When the fourth transition state in the aqueous cleavage of the Ge-O bond of Ge(OH)3-OGe(OH)3 (a cluster model of GeO2) by H2SO4 (3 further explicit waters, etchant at 1 mol/L, its parts already together, associative path; at this point: Ge-O breaks) is calculated with B3LYP-D4/C-PCM, the Ge-O distance (bond to the leaving group) is 2.449 Å and the magnitude of the imaginary frequency is 68 cm-1.
When Zr-doped monoclinic HfO₂ (P21/c) with 50% of cation sites substituted (zero external stress, random alloy modelled by one Hf₁₆Zr₁₆O₆₄ SQS) is calculated with r²SCAN+rVV10, the effective coordination number of Zr is 6.7, the mean bond length of Zr is 2.140 Å, the effective coordination number of Hf is 6.7, the mean bond length of Hf is 2.129 Å, the effective coordination number of O is 3.4 and the mean bond length of O is 2.135 Å.
We ran ωB97M-V/SMD//B3LYP-D4 on the aqueous cleavage of the Y-O bond of YF2(H2O)-OY(OH)2(H2O) (a cluster model of Y2O3) by F⁻ (3 further explicit waters, etchant at 1 mol/L, an alternative to the lowest path found, a path on which the metal first binds the new group) (remark: this method missed its lab check; the metal has fewer neighbors than in many solids, so may react far more easily than its film; the metal may hold too few waters; ωB97M-V's barriers on metals are below measured ones; forms with a further bridge, which can be much lower, were left out) and found that its Gibbs energy barrier at 25 °C (largest rise from the reactants or any minimum reached first) is 49.3 kJ/mol.
We ran DD-RSH-CAM on Al-site Si in α-Al₂O₃ and found that its distance from the Si atom to its nearest neighbour, O (charge +1) is 1.76 Å, its displacement of the Si atom from the lattice site (charge +1) is 0.06 Å, its distance from the Si atom to its nearest neighbour, O (charge -1) is 1.97 Å and its displacement of the Si atom from the lattice site (charge -1) is 0.28 Å.